Simulation summary

* oxygen vacancy (V_O) in amorphous indium zinc oxide with In:Zn = 5:1, realization no. 4 of the 174-atom cell: DD-PBE0 + transition-state theory with r2SCAN prefactors (remark: a learned potential made the glass; not checked against measurements; corrected for the glass's own relaxation) activation energy for defect diffusion (charge +2, 100–400 °C) 1.17 eV, log10 of the pre-exponential factor of the diffusion coefficient in cm²/s, q = +2, from 100 to 400 °C -2.3
* oxygen vacancy in low-density amorphous InGaZnO4 (4.75 g/cm³), realization no. 8 of the 168-atom cell: HSE06 + transition-state theory with r2SCAN prefactors (remark: a learned potential made the glass; not checked against measurements; corrected for the glass's own relaxation; a lower path may be missing) activation energy for defect diffusion (charge +2, 100–400 °C) 1.56 eV, log10 of the pre-exponential factor of the diffusion coefficient in cm²/s, q = +2, from 100 to 400 °C -2.0
* an O vacancy in amorphous In-Ga-Zn oxide (In:Ga:Zn = 1:3:6), 154-atom sample no. 7: HSE06 + transition-state theory with r2SCAN prefactors (remark: a learned potential made the glass; not checked against measurements) activation energy for defect diffusion (charge +2, 100–400 °C) 1.86 eV, log10 of the pre-exponential factor of the diffusion coefficient in cm²/s, q = +2, from 100 to 400 °C -2.3
* interstitial H in a non-crystalline In-Ga-Zn mixed oxide (In:Ga:Zn = 1:3:2 by moles of metal), realization no. 1 of the 168-atom cell: HSE06 (relaxed in HSE06) + transition-state theory with r2SCAN prefactors (remark: a learned potential made the glass; the activation energy is too high, to judge by measurements) activation energy for defect diffusion (charge +1, 100–400 °C) 1.39 eV, log10 of the pre-exponential factor of the diffusion coefficient in cm²/s, q = +1, from 100 to 400 °C -1.0
* an O vacancy in amorphous In-Zn oxide (In:Zn = 1:2), 156-atom sample no. 4: DD-PBE0 + transition-state theory with r2SCAN prefactors (remark: a learned potential made the glass; not checked against measurements) activation energy for defect diffusion (charge +2, 100–400 °C) 1.05 eV, log10 of the pre-exponential factor of the diffusion coefficient in cm²/s, q = +2, from 100 to 400 °C -2.6
* an O vacancy in amorphous Ga-Zn oxide (Ga:Zn = 5:1), 174-atom sample no. 4: HISS + transition-state theory with r2SCAN prefactors (remark: a learned potential made the glass; not checked against measurements) activation energy for defect diffusion (charge +2, 100–400 °C) 1.42 eV, log10 of the pre-exponential factor of the diffusion coefficient in cm²/s, q = +2, from 100 to 400 °C -1.0
* interstitial H in amorphous Ga-Zn oxide (Ga:Zn = 1:1), 162-atom sample no. 8: DD-PBE0 + transition-state theory with r2SCAN prefactors (remark: a learned potential made the glass; the activation energy is too high, to judge by measurements) activation energy for defect diffusion (charge +1, 100–400 °C) 1.14 eV, log10 of the pre-exponential factor of the diffusion coefficient in cm²/s, q = +1, from 100 to 400 °C -1.3
* vacant O site in amorphous Ga2O3, realization no. 3 of the 180-atom cell: HSE06 (relaxed in HSE06) + transition-state theory with r2SCAN prefactors (remark: a learned potential made the glass; not checked against measurements) activation energy for defect diffusion (charge +2, 100–400 °C) 1.60 eV, log10 of the pre-exponential factor of the diffusion coefficient in cm²/s, q = +2, from 100 to 400 °C -2.0
* interstitial H in a non-crystalline In-Ga-Zn mixed oxide (In:Ga:Zn = 4:1:1 by moles of metal), realization no. 3 of the 174-atom cell: r2SCAN + transition-state theory (remark: a learned potential made the glass; the activation energy is too high, to judge by measurements) activation energy for defect diffusion (charge +1, 100–400 °C) 1.34 eV, log10 of the pre-exponential factor of the diffusion coefficient in cm²/s, q = +1, from 100 to 400 °C -1.0
* oxygen vacancy in 3:2:1 amorphous In-Ga-Zn oxide (In:Ga:Zn cation ratio), realization no. 2 of the 174-atom cell: r2SCAN + transition-state theory (remark: a learned potential made the glass; not checked against measurements; corrected for the glass's own relaxation) activation energy for defect diffusion (charge +2, 100–400 °C) 1.31 eV, log10 of the pre-exponential factor of the diffusion coefficient in cm²/s, q = +2, from 100 to 400 °C -1.7
* oxygen vacancy in 1:1:2 amorphous In-Ga-Zn oxide (In:Ga:Zn cation ratio), realization no. 5 of the 162-atom cell: HISS + transition-state theory with r2SCAN prefactors (remark: a learned potential made the glass; not checked against measurements) activation energy for defect diffusion (charge +2, 100–400 °C) 1.39 eV, log10 of the pre-exponential factor of the diffusion coefficient in cm²/s, q = +2, from 100 to 400 °C -1.1
* interstitial hydrogen in amorphous indium gallium oxide (In:Ga = 1:5), realization no. 3 of the 180-atom cell: r2SCAN + transition-state theory (remark: a learned potential made the glass; the activation energy is too high, to judge by measurements) activation energy for defect diffusion (charge +1, 100–400 °C) 1.56 eV, log10 of the pre-exponential factor of the diffusion coefficient in cm²/s, q = +1, from 100 to 400 °C -0.6
* interstitial H in a non-crystalline In-Ga-Zn mixed oxide (In:Ga:Zn = 2:1:3 by moles of metal), realization no. 6 of the 162-atom cell: HSE06 (relaxed in HSE06) + transition-state theory with r2SCAN prefactors (remark: a learned potential made the glass; the activation energy is too high, to judge by measurements) activation energy for defect diffusion (charge +1, 100–400 °C) 1.42 eV, log10 of the pre-exponential factor of the diffusion coefficient in cm²/s, q = +1, from 100 to 400 °C -1.0
* interstitial hydrogen in amorphous indium zinc oxide (In:Zn = 1:5), realization no. 3 of the 150-atom cell: DD-PBE0 + transition-state theory with r2SCAN prefactors (remark: a learned potential made the glass; the activation energy is too high, to judge by measurements) activation energy for defect diffusion (charge +1, 100–400 °C) 1.15 eV, log10 of the pre-exponential factor of the diffusion coefficient in cm²/s, q = +1, from 100 to 400 °C -1.2
* interstitial hydrogen in amorphous gallium zinc oxide (Ga:Zn = 2:1), realization no. 2 of the 168-atom cell: r2SCAN + transition-state theory (remark: a learned potential made the glass; the activation energy is too high, to judge by measurements) activation energy for defect diffusion (charge +1, 100–400 °C) 1.07 eV, log10 of the pre-exponential factor of the diffusion coefficient in cm²/s, q = +1, from 100 to 400 °C -1.8
* an O vacancy in amorphous In-Ga-Zn oxide (In:Ga:Zn = 1:2:1), 171-atom sample no. 7: HISS + transition-state theory with r2SCAN prefactors (remark: a learned potential made the glass; not checked against measurements) activation energy for defect diffusion (charge +2, 100–400 °C) 2.09 eV, log10 of the pre-exponential factor of the diffusion coefficient in cm²/s, q = +2, from 100 to 400 °C -0.6
* oxygen vacancy (V_O) in amorphous indium gallium oxide with In:Ga = 1:2, realization no. 8 of the 180-atom cell: HSE06 + transition-state theory with r2SCAN prefactors (remark: a learned potential made the glass; not checked against measurements; corrected for the glass's own relaxation; a lower path may be missing) activation energy for defect diffusion (charge +2, 100–400 °C) 2.08 eV, log10 of the pre-exponential factor of the diffusion coefficient in cm²/s, q = +2, from 100 to 400 °C 0.1
* an O vacancy in amorphous In-Ga-Zn oxide (In:Ga:Zn = 3:1:2), mean over samples: r2SCAN + transition-state theory (remark: a learned potential made the glass; not checked against measurements) activation energy for defect diffusion (charge +2, 100–400 °C) 1.39 eV
* interstitial hydrogen in amorphous indium zinc oxide (In:Zn = 1:1), averaged over samples: HISS + transition-state theory with r2SCAN prefactors (remark: a learned potential made the glass; the activation energy is too high, to judge by measurements) activation energy for defect diffusion (charge +1, 100–400 °C) 1.24 eV
* interstitial H in a non-crystalline In-Sn-Zn mixed oxide (In:Sn:Zn = 3:1:2 by moles of metal), realization no. 4 of the 145-atom cell: HSE06 + transition-state theory with r2SCAN prefactors (remark: a learned potential made the glass; the activation energy is too high, to judge by measurements) activation energy for defect diffusion (charge +1, 100–400 °C) 1.08 eV, log10 of the pre-exponential factor of the diffusion coefficient in cm²/s, q = +1, from 100 to 400 °C -2.1
* interstitial H in a non-crystalline In-Ga-Zn mixed oxide (In:Ga:Zn = 2:2:1 by moles of metal), realization no. 5 of the 168-atom cell: r2SCAN + transition-state theory (remark: a learned potential made the glass; the activation energy is too high, to judge by measurements) activation energy for defect diffusion (charge +1, 100–400 °C) 1.07 eV, log10 of the pre-exponential factor of the diffusion coefficient in cm²/s, q = +1, from 100 to 400 °C -1.5
* an O vacancy in amorphous In-Ga-Zn oxide (In:Ga:Zn = 1:4:1), 174-atom sample no. 2: HSE06 + transition-state theory with r2SCAN prefactors (remark: a learned potential made the glass; not checked against measurements) activation energy for defect diffusion (charge +2, 100–400 °C) 1.14 eV, log10 of the pre-exponential factor of the diffusion coefficient in cm²/s, q = +2, from 100 to 400 °C -1.9
* oxygen vacancy (V_O) in amorphous gallium zinc oxide with Ga:Zn = 1:5, realization no. 7 of the 150-atom cell: HSE06 (relaxed in HSE06) + transition-state theory with r2SCAN prefactors (remark: a learned potential made the glass; not checked against measurements; corrected for the glass's own relaxation) activation energy for defect diffusion (charge +2, 100–400 °C) 1.46 eV, log10 of the pre-exponential factor of the diffusion coefficient in cm²/s, q = +2, from 100 to 400 °C -1.6
* oxygen vacancy in 5:1:6 amorphous In-Ga-Zn oxide (In:Ga:Zn cation ratio), realization no. 1 of the 162-atom cell: HISS + transition-state theory with r2SCAN prefactors (remark: a learned potential made the glass; not checked against measurements; the highest saddle's energy is only estimated) activation energy for defect diffusion (charge +2, 100–400 °C) 1.32 eV, log10 of the pre-exponential factor of the diffusion coefficient in cm²/s, q = +2, from 100 to 400 °C -1.1